{"compound": "bare Pt(111) following chlorine adsorption, 5.0 × 10¹⁴ cm⁻² Cl added", "system": "reaction 1/2 Cl2(g) → Cl(surface), 0.80 nm^2 surface supercell", "method": "RPBE//r2SCAN+rVV10", "remark": "r2SCAN+rVV10 missed its lab check; r2SCAN+rVV10's magnetism here may be an artefact", "average reaction energy from zero to this coverage [eV]": -0.85, "coverage-averaged reaction energy, 3.7 nm⁻² → this coverage [eV]": -0.67}
{"compound": "bare Al(110) following chlorine adsorption, 1.1 × 10¹⁴ cm⁻² Cl added", "system": "reaction Cl(g) → Cl(surface), 0.90 nm^2 surface supercell", "method": "RPBE//r2SCAN+rVV10", "remark": "r2SCAN+rVV10 missed its lab check", "average reaction energy from zero to this coverage [eV]": -3.47}
{"compound": "initially unpassivated RuAl(110) with fluorine adsorbed to an areal density of 16.0 atoms/nm²", "system": "reaction F(g) → F(surface), 1.00 nm^2 surface supercell", "method": "RPBE//r2SCAN+rVV10", "remark": "r2SCAN+rVV10 missed its lab check; a rebuilt layer, which a real surface needn't reach; r2SCAN+rVV10's magnetism here may be an artefact", "average reaction energy from zero to this coverage [eV]": -4.71}
{"compound": "initially unpassivated, dimerized diamond (100) in the symmetric (2×1) structure, after adsorbing 2.0 fluorine atoms per nm²", "system": "reaction F(g) → F(surface), 1.01 nm^2 surface supercell", "method": "rev-vdW-DF2//r2SCAN+rVV10", "remark": "r2SCAN+rVV10 missed its lab check on metals; r2SCAN+rVV10's magnetism here may be an artefact", "average reaction energy from zero to this coverage [eV]": -4.95}
{"compound": "initially bare rutile TiO2(110), after adsorbing 3.5 HBr per nm²", "system": "reaction HBr(g) → HBr(surface, split or whole), 1.15 nm² cell", "method": "RPBE//r2SCAN+rVV10", "remark": "not checked against measurements; sensitive to the slab's thickness", "average reaction energy from zero to this coverage [eV]": -0.45, "coverage-averaged reaction energy, 2.6 nm⁻² → this coverage [eV]": -0.17}
{"compound": "hydroxylated bixbyite Y2O3(111) (3.1 bridging OH/nm²) after adsorption of 4.1 HF/nm²", "system": "reaction HF(g) → HF(surface, split or whole), 1.94 nm^2 surface supercell", "method": "HSE06//r2SCAN+rVV10", "remark": "not checked against measurements", "average reaction energy from zero to this coverage [eV]": -2.02, "coverage-averaged reaction energy, 3.1 nm⁻² → this coverage [eV]": -1.90}
{"compound": "Si(111), with one H on each top Si atom, after replacing 5.2 H per nm² by Br", "system": "reaction H(surface) + 1/2 Br2(g) → Br(surface) + 1/2 H2(g), 1.15 nm² cell", "method": "RPBE//r2SCAN+rVV10", "remark": "r2SCAN+rVV10 missed its lab check on metals", "average reaction energy from zero to this coverage [eV]": -1.04}
{"compound": "initially unpassivated NiAl(110) with hydrogen adsorbed to an areal density of 17.3 atoms/nm²", "system": "reaction 1/2 H2(g) → H(surface), 0.92 nm^2 surface supercell", "method": "rev-vdW-DF2//r2SCAN+rVV10", "remark": "r2SCAN+rVV10 missed its lab check", "average reaction energy from zero to this coverage [eV]": -0.12, "coverage-averaged reaction energy, 13.0 nm⁻² → this coverage [eV]": 0.01}
{"compound": "initially bare InP(110), after adsorbing 16.3 F per nm²", "system": "reaction 1/2 F2(g) → F(surface), 1.47 nm² cell", "method": "RPBE//r2SCAN+rVV10", "remark": "r2SCAN+rVV10 missed its lab check on metals; a rebuilt layer, which a real surface needn't reach", "average reaction energy from zero to this coverage [eV]": -3.04, "coverage-averaged reaction energy, 12.2 nm⁻² → this coverage [eV]": -3.12}
{"compound": "initially bare Si0.5Ge0.5(100), with buckled dimers (p(2×2)), after adsorbing 1.6 F per nm²", "system": "reaction 1/2 F2(g) → F(surface), 1.23 nm^2 surface supercell", "method": "rev-vdW-DF2//r2SCAN+rVV10", "remark": "r2SCAN+rVV10 missed its lab check on metals; one random arrangement of the alloy", "average reaction energy from zero to this coverage [eV]": -4.33}
{"compound": "initially bare monoclinic ZrO2(-111), after adsorbing 0.8 HBr per nm²", "system": "reaction HBr(g) → HBr(surface, split or whole), 1.33 nm² cell", "method": "HSE06//r2SCAN+rVV10", "remark": "not checked against measurements", "average reaction energy from zero to this coverage [eV]": -1.87}
{"compound": "bare Cu(110) following oxygen adsorption, 16.7 × 10¹⁴ cm⁻² O added", "system": "reaction H2O(g) → O(surface) + H2(g), 0.72 nm^2 surface supercell", "method": "r2SCAN+rVV10", "remark": "this method missed its lab check; a rebuilt layer, which a real surface needn't reach; r2SCAN+rVV10's magnetism here may be an artefact", "average reaction energy from zero to this coverage [eV]": 0.84}